{"compound": "ordered Sn0.1Si0.9", "space_group": "No. 2", "method": "HSE", "computed minimum vertical gap between the valence and conduction bands [eV]": 1.17, "computed band gap including spin-orbit coupling [eV]": 1.03}
{"compound": "ordered CdGe0.5Si0.5P2", "space_group": "No. 82", "method": "G0W0 with spin-orbit coupling", "computed energy gap [eV]": 2.15}
{"compound": "Ag3BiCl6", "space_group": "No. 148", "method": "HSE", "net magnetization [μB per atom]": 0.00}
{"compound": "ordered Mg0.5Zn0.5O", "space_group": "No. 10", "method": "r²SCAN", "net magnetization [μB per atom]": 0.00}
{"compound": "CaIrZn", "space_group": "No. 63", "method": "r²SCAN", "mass per unit volume [g/cc]": 8.51, "E_compound − E_competing phases [meV atom⁻¹]": 67, "cohesive energy [eV per atom]": 4.00, "density of states at the Fermi level [per eV per atom]": 0.44}
{"compound": "Ag24PaO4(PO4)7", "space_group": "No. 197", "method": "r2SCANh", "net magnetization [μB per atom]": 0.00}
{"compound": "ordered NiGe0.125Si0.875(011) surface", "space_group": "No. 2", "system": "spin-unpolarized", "method": "r²SCAN", "surface energy γ [J/m²]": 1.85}
{"compound": "In8Ge7O24(CO4)", "space_group": "P1", "system": "(011) surface", "method": "r²SCAN", "surface energy γ [J/m²]": 1.03}